DFT results

1. β-Si3N4, Cd_Si, in its lowest form at each charge: r²SCAN (remark: the spin is unsure; the supercell may bias an open shell's anisotropy; not checked against measurements) rate of change of formation energy with (001) in-plane biaxial tensile strain at charge 0 -385 meV/%, strain derivative of the defect formation energy for uniaxial stress along [100] (tensile strain positive), charge state 0, minimum over defect orientations -180 meV/%, highest slope of formation energy vs. tensile strain among defect orientations, uniaxial stress along [100], charge 0 -38 meV/%
2. monoclinic ZrO2 (P21/c), Ge on Zr's site next to interstitial O, in its lowest form at each charge: r²SCAN (remark: the supercell may bias an open shell's anisotropy; not checked against measurements) formation energy shift per percent of tensile biaxial (001) strain, q = +1, at EF = EV 38 meV/%, formation energy change per unit tensile strain under [100] uniaxial stress, q = +1, EF at the valence band maximum 63 meV/%
3. β-Ga2O3, H_i–N_O pair, in its lowest form at each charge: DD-r2SCAN (remark: the pair may not be bound; the supercell may bias an open shell's anisotropy; not checked against measurements) formation energy shift per percent of tensile biaxial (001) strain, q = +3, at EF = EV -57 meV/%, formation energy change per unit tensile strain under [100] uniaxial stress, q = +3, EF at the valence band maximum 59 meV/%
4. InGaZnO4 (P2/m), interstitial O, with its cations ordered, in its lowest form at each charge: HSE (remark: the supercell may bias an open shell's anisotropy; not checked against measurements) formation energy shift per percent of tensile biaxial (001) strain, q = +1, at EF = EV 89 meV/%, formation energy change per unit tensile strain under [100] uniaxial stress, q = +1, EF at the valence band maximum 4 meV/%
5. o-HfO2 (Pca21), V_O–Si_Hf pair, in its lowest form at each charge: DD-r2SCAN (remark: the supercell may bias an open shell's anisotropy; not checked against measurements) formation energy shift per percent of tensile biaxial (001) strain, q = +1, at EF = EV 101 meV/%, formation energy change per unit tensile strain under [100] uniaxial stress, q = +1, EF at the valence band maximum -33 meV/%
6. α-quartz SiO2 (P3221), C on O's site next to interstitial H, in its lowest form at each charge: r²SCAN (remark: the supercell may bias an open shell's anisotropy; not checked against measurements) rate of change of formation energy with (001) in-plane biaxial tensile strain at charge 0 -46 meV/%, strain derivative of the defect formation energy for uniaxial stress along [100] (tensile strain positive), charge state 0, minimum over defect orientations -44 meV/%, highest slope of formation energy vs. tensile strain among defect orientations, uniaxial stress along [100], charge 0 -5 meV/%
7. alpha-Al2O3 (R-3c), interstitial O, in its lowest form at each charge: DD-r2SCAN (remark: the supercell may bias an open shell's anisotropy; not checked against measurements) formation energy shift per percent of tensile biaxial (001) strain, q = +1, at EF = EV -190 meV/%, lowest slope of formation energy vs. tensile strain among defect orientations, uniaxial stress along [100], charge +1, Fermi level at the valence band maximum -121 meV/%, maximum strain derivative of the defect formation energy over orientations, uniaxial tension along [100], charge state +1, Fermi level at the VBM -40 meV/%
8. hexagonal La2O3 (P-3m1), H_i–V_O pair, in its lowest form at each charge: DD-r2SCAN (remark: the spin is unsure; the supercell may bias an open shell's anisotropy; not checked against measurements) formation energy shift per percent of tensile biaxial (001) strain, q = -2, at EF = EV -121 meV/%, formation energy change per unit tensile strain under [100] uniaxial stress, q = -2, EF at the valence band maximum -23 meV/%